DFT results

Task: estimate the PBEsol on HSE06 geometries result for Ga on Hf's site next to Si on Hf's site in HfZrO4 in Pc (polar orthorhombic phase, Hf and Zr in alternate (001) planes, charge 0, spin 1/2, about C1 symmetry, nucleus: O with 1 Si at 1.91 Å, 1 Hf at 2.10 Å, 1 O at 2.17 Å and 1 Zr at 2.23 Å, 2.17 Å from the atom with the most spin) (remark: a lower, rearranged state exists).
Answer: ¹⁷O A_iso -46.7 MHz, uniaxial hyperfine constant b of the oxygen-17 nucleus (A∥ = a + 2b) -49.1 MHz, ¹⁷O quadrupolar coupling constant CQ -3.58 MHz and N↑ − N↓ in the atom's Voronoi cell 0.307 electrons

Q: What does r²SCAN on HSE06 geometries give for a hafnium substitutional on magnesium in MgO (charge 0, spin 1, about C2h symmetry, nucleus: O with 5 Mg at 2.04 to 2.13 Å and 1 Hf at 2.19 Å, 2.19 Å from the atom with the most spin, mean of 2 alike) (remark: in a test radical the isotropic part was over 25% off the all-electron value)?
A: The ¹⁷O A_iso is -17.1 MHz and the uniaxial hyperfine constant b of the oxygen-17 nucleus (A∥ = a + 2b) is -3.41 MHz.

Task: estimate the DD-PBE0 on HSE06 geometries result for a defect pair of a gallium substitutional on zirconium and a carbon substitutional on oxygen in m-ZrO2 (charge 0, spin 1/2, on the O site with 3 Zr at a mean 2.09 Å, about C1 symmetry, nucleus: O with 4 Zr at 2.13 to 2.36 Å, 2.81 Å from the atom with the most spin) (remark: this charge is never the stable one).
Answer: ¹⁷O A_iso -9.26 MHz, uniaxial hyperfine constant b of the oxygen-17 nucleus (A∥ = a + 2b) -2.59 MHz, ¹⁷O quadrupolar coupling constant CQ -1.10 MHz and N↑ − N↓ in the atom's Voronoi cell 0.018 electrons

Task: estimate the DD-PBE0 on HSE06 geometries result for a defect pair of a zirconium substitutional on hafnium and a tantalum substitutional on hafnium in ferroelectric orthorhombic HfO2 (charge -1, spin 1, about C1 symmetry, nucleus: O with 2 Hf at 2.08 to 2.09 Å and 1 Ta at 2.12 Å, 2.12 Å from the atom with the most spin) (remark: the electron may be partly the host's own).
Answer: ¹⁷O A_iso 3.52 MHz, uniaxial hyperfine constant b of the oxygen-17 nucleus (A∥ = a + 2b) 1.19 MHz, ¹⁷O quadrupolar coupling constant CQ 2.06 MHz and N↑ − N↓ in the atom's Voronoi cell 0.067 electrons

Q: What does HSE06 give for a sulfur substitutional on oxygen in sapphire (Al2O3) (charge +1, spin 1/2, about C2 symmetry, nucleus: O with 4 Al at 1.83 to 1.98 Å, 2.91 Å from the atom with the most spin, mean of 2 alike) (remark: this charge is never the stable one)?
A: The ¹⁷O A_iso is -2.35 MHz, the uniaxial hyperfine constant b of the oxygen-17 nucleus (A∥ = a + 2b) is -2.22 MHz, the N↑ − N↓ in the atom's Voronoi cell is 0.012 electrons and the p-orbital spin population in the atom's PAW sphere is 0.010 electrons.

Q: What does HSE06 give for a manganese substitutional on hafnium in hafnon (HfSiO4) (charge +1, spin 2, about Cs symmetry, nucleus: O with 1 Si at 1.65 Å, 1 Mn at 1.90 Å and 1 Hf at 2.38 Å, 1.9 Å from the atom with the most spin) (remark: the ground state is unsure)?
A: The ¹⁷O A_iso is 1.61 MHz, the uniaxial hyperfine constant b of the oxygen-17 nucleus (A∥ = a + 2b) is 2.68 MHz, the ¹⁷O quadrupolar coupling constant CQ is -5.50 MHz, the η is 0.85, the N↑ − N↓ in the atom's Voronoi cell is 0.000 electrons and the s-orbital spin population in the atom's PAW sphere is -0.001 electrons.

Task: estimate the r²SCAN on HSE06 geometries result for a defect pair of a lithium substitutional on gallium and a chlorine substitutional on oxygen in beta-Ga2O3 in C2/m (charge 0, spin 1/2, on the Ga site with 4 O at a mean 1.84 Å and the O site with 3 Ga at a mean 1.91 Å, about C1 symmetry, nucleus: O with 1 Li at 1.88 Å and 2 Ga at 1.89 to 2.00 Å, with the most spin) (remark: in a test radical the isotropic part was over 25% off the all-electron value).
Answer: ¹⁷O A_iso -99.8 MHz and uniaxial hyperfine constant b of the oxygen-17 nucleus (A∥ = a + 2b) -112 MHz

Q: What does DD-PBE0 on HSE06 geometries give for Na on Zn's site next to S on O's site in wurtzite ZnO in P63mc (charge 0, spin 1/2, about C3v symmetry, nucleus: O with 4 Zn at 1.96 to 1.98 Å, 3.21 Å from the atom with the most spin, mean of 3 alike) (remark: this charge is never the stable one)?
A: The ¹⁷O A_iso is -8.16 MHz, the uniaxial hyperfine constant b of the oxygen-17 nucleus (A∥ = a + 2b) is -8.65 MHz and the N↑ − N↓ in the atom's Voronoi cell is 0.050 electrons.